DFT results

We ran RPBE//rev-vdW-DF2 on the reaction Hf(N(CH3)2)4* → Hf(CH3NCH2)(N(CH3)2)3* + H* on Hf/N-terminated HfN(100) (remark: this method puts whole depositions too far uphill; the program warned about an electronic state) and found that its reaction energy with each species adsorbed separately is -0.70 eV. We ran r²SCAN+rVV10//rev-vdW-DF2 on the reaction cyclo[C(C)CCHCHCHCH]* → cyclo[C(C)CCCHCHCH]* + H* on Ru(10-15) (remark: not checked against measurements) and found that its reaction energy with each species adsorbed separately is 0.36 eV. We ran HSE06-D3(BJ)//r²SCAN+rVV10 on the etch step *HfBr2 + HBr(g) → *HfBr2-Br + H (on 1 O) (HBr splitting its H-Br bond; once the site has reacted with 2 HBr) on bare amorphous HfO2 surface (simulation cell with a 1.19 nm² cross-section parallel to the surface) (remark: not checked against measurements; one patch of a glass that a learned potential made; other bonds change too; the product isn't quite the equation's) and found that its reaction energy from the separated reactants to the product is -1.97 eV. When dissociation of adsorbed Mo(OH) into MoO* and H* on Si-terminated Mo3Si(110) is calculated with optB88-vdW//rev-vdW-DF2 (remark: this method puts whole depositions too far uphill), the reaction energy with each species adsorbed separately is -0.01 eV. We ran r²SCAN+rVV10 on the etch step *MoF3 + *F → MoF4(g) (the Mo is an adatom, and takes F from the terrace) on Mo(110) at a terrace loading of 0.9 F/nm² (simulation cell with a 1.12 nm² cross-section parallel to the surface) (remark: not checked against measurements; the path was followed in a higher electronic state) and found that its ΔE_rxn (to adsorbed products) is 0.02 eV. When the N,N'-dimethylacetamidinate detachment step Al(N(CH3)2)2(Me-amd)(ad) → Al(N(CH3)2)2(ad) + Me-amd(ad) on the Al/Rh-terminated (110) facet of RhAl (Me-amd: N,N'-dimethylacetamidinate) is calculated with r²SCAN+rVV10//rev-vdW-DF2 (remark: this method puts whole depositions too far uphill), the reaction energy with each species adsorbed separately is -0.03 eV. We ran optB88-vdW//rev-vdW-DF2 on the reaction Rh(CH2CHCHCH2)(Cp)* + H* → Rh(CH2CHCHCH2)* + CpH* on Rh(211) (remark: this method puts whole depositions too far uphill) and found that its reaction energy with each species adsorbed separately is -0.97 eV. When the etch step *AlCl + HCl(g) → *AlCl-Cl + H (on 1 Cl) (HCl splitting its H-Cl bond) on chlorinated (0001) surface of α-Al2O3 bearing 5.1 terminal chlorine atoms and 5.1 bridging OH groups per square nanometer (computational cell spanning 1.37 nm² in the surface plane) is calculated with rev-vdW-DF2//r²SCAN+rVV10 (remark: not checked against measurements; other bonds change too; the product isn't quite the equation's), the reaction energy from separated reactants to product is -0.19 eV. When the reaction CH2C(CH)CH* → CH2C(C)CH* + H* on Ru/Si-terminated CsCl-type RuSi(110) is calculated with RPBE//rev-vdW-DF2 (remark: not checked against measurements), the reaction energy with each species adsorbed separately is 0.36 eV. We ran r²SCAN+rVV10//rev-vdW-DF2 on OC(O)CC(O)CF2O(ads) → OC(O)CC(O)CFO(ads) + F(ads) on the Cu(111) surface (remark: not checked against measurements) and found that its reaction energy with each species adsorbed separately is -0.43 eV. When SiCl2I* dissociation into SiCl2* and I* on the Si-terminated C49-TiSi2(021) surface (a < c < b) is calculated with r²SCAN+rVV10//rev-vdW-DF2 (remark: not checked against measurements; the surface itself rearranges; a bond is so stretched that an adsorbate may be little more than its pieces), the reaction energy with each species adsorbed separately is -0.84 eV. When the etch step (*N)2SiF2 + HF(g) → (*N)SiF3 + *NH (HF breaking the Si-N back bond; once the site has reacted with 1 HF; the site also has a dative bond to *NH) on amorphous Si3N4 functionalized with NH2 (4.3/nm²) and NH (4.3/nm²) (at the Si that starts bonded to F at 1.64, F at 1.68, N at 1.86, N at 1.96 and N at 1.97 Å, whose 1.86 Å bond breaks, 1.16 nm² cell) is calculated with r²SCAN+rVV10 (remark: not checked against measurements; its edge-sharing tetrahedra may be unusually reactive; one patch of a glass that a learned potential made; one site of one small amorphous model; the surface is metastable, as it has a lower form), the reaction energy from separated reactants to product is -1.02 eV. We ran optB88-vdW//rev-vdW-DF2 on the step in which adsorbed Ti(NH2)I2 and adsorbed H react to give adsorbed Ti(NH2)I and adsorbed HI on N/Ti-terminated TiN(100) (remark: this method puts whole depositions too far uphill) and found that its reaction energy with each species adsorbed separately is 1.89 eV. When the reaction Ru(tmm)(CO)3 → Ru(tmm)(CO)2* + CO* (Ru(tmm)(CO)3 = tricarbonyl(trimethylenemethane)ruthenium) at a full inhibitor layer of pyridine (bound by pyridine → C5H4N* + ½ H2; 4.7 per nm²) on clean W(110) (cell footprint 1.48 nm²) is calculated with rev-vdW-DF2//r²SCAN+rVV10 (remark: not checked against measurements; the inhibitors move aside, over an unknown barrier), the energy of the adsorbed products relative to the separated reactants is 0.26 eV. When the etch step (*Si)2(*SiF)Si• + F2(g) → (*Si)2(*SiF)SiF + F(g) (the dangling bond taking F from F2) on F-terminated Si(100)-(2×1), one F per dimer atom (simulation cell with a 1.18 nm² cross-section parallel to the surface) is calculated with rev-vdW-DF2//r²SCAN+rVV10 (remark: not checked against measurements; other bonds change too), the E_rxn, isolated reactants to isolated products is -3.56 eV. When scission of CH3CCH* into CH3CC* and H* on the (100) face of the δ phase of Ni2Si terminated by Ni (axes b < a < c) is calculated with optB88-vdW//rev-vdW-DF2 (remark: not checked against measurements), the reaction energy with each species adsorbed separately is 0.46 eV. We ran RPBE//r²SCAN+rVV10 on the reaction Hf(NEtMe)4 → C12H31HfN4* + H* (by C-H scission; Hf(NEtMe)4 = tetrakis(ethylmethylamido)hafnium) on clean Pt(111) (cell footprint 1.07 nm²) (remark: not checked against measurements; its electronic state is in doubt) and found that its E(adsorbed products) − E(separated reactants), with the surface annealed is 0.65 eV. We ran rev-vdW-DF2 on the reaction Zr(CH3NCH2)* → Zr* + CH3NCH2* on Si-terminated ZrSi2(021) (axes c < a < b) (remark: this method puts whole depositions too far uphill) and found that its reaction energy with each species adsorbed separately is 0.13 eV. We ran r²SCAN+rVV10//rev-vdW-DF2 on C–H scission of CpH* to (Cp)* and H* over the CoSi(100) facet terminated by cobalt and silicon (remark: not checked against measurements; the slab's lower magnetic state isn't used) and found that its reaction energy with each species adsorbed separately is 0.14 eV. We ran RPBE//rev-vdW-DF2 on dissociation of adsorbed H2 into 2 H adatoms on the Si-terminated TaSi2(10-12) surface (remark: not checked against measurements) and found that its reaction energy with each species adsorbed separately is -0.44 eV. When the reaction Si(CH3)(OC(CF3)(CHC(CF3)(O)))* → hfac* + SiCH3* on Ir(111) (hfac: hexafluoroacetylacetonate) is calculated with r²SCAN+rVV10//rev-vdW-DF2 (remark: not checked against measurements), the reaction energy with each species adsorbed separately is 0.23 eV. When the reaction O2* → 2 O* on Si-terminated tetragonal MoSi2(112) precovered with 7.3 O per nm² (1.24 nm² cell) is calculated with r²SCAN+rVV10//rev-vdW-DF2 (remark: not checked against measurements; the surface itself rearranges; the layer rearranges into a lower form than its reference; an adsorbed state may be short-lived; it may split as it lands; the layer has a lower arrangement that the search missed; may include a further rebuilding of the surface), the reaction energy with each species adsorbed separately is -6.10 eV. When the reaction Si-Si + H2O → Si-OH + H-Si of one molecule with one Si-Si bond in a-SiC:H (42 at.% H, Si40C44H60) (one representative reaction site, Si(a)–Si(b) = 2.31 Å, attacked Si(a) bonded to 1 H, 2 C, 1 Si, leaving Si(b) bonded to 2 C, 2 Si, ∠Si(a)–Si(b)–X = 103°, 113°, 114°) is calculated with r²SCAN+rVV10 (remark: this method missed its lab check on reaction energies; the glass is a bond-switching model), the net reaction energy E_rxn (reference: molecule in vacuum and empty glass matrix, negative values favorable) is 0.30 eV. When CH2N* → HCN* + H* on the Al-terminated θ-CuAl2(001) surface is calculated with r²SCAN+rVV10//rev-vdW-DF2 (remark: not checked against measurements; the surface itself rearranges), the reaction energy with each species adsorbed separately is 1.16 eV.